Simulation summary

1. a free-standing (10-10) film of 6 cation layers cut from wurtzite (P63mc) AlN, 2×1 cell, with 4 H2O taken up on each face per 31 Å² cell: r2SCAN on r2SCAN+rVV10 geometries (remark: not checked against measurements) total energy referenced to the bulk P63mc wurtzite crystal and isolated H₂O molecules (T = 0 K) -419.2 meV per cation